First-principles data

A (11-26) slab of Ru (elemental ruthenium) (P63/mmc, hexagonal) (vicinal to (0001), no surface reconstruction) was studied in LDA on rescaled PBEsol geometries (remark: not checked against measurements), where its work function equals 4.74 eV. Experiment gives Ru (hexagonal close packed, P63/mmc) a work function of 4.71 eV.

Cu(100) surface alloy with 25 at.% Pb in the outermost layer was studied in r²SCAN+rVV10 (remark: the added element's arrangement is assumed), where its work function equals 4.18 eV.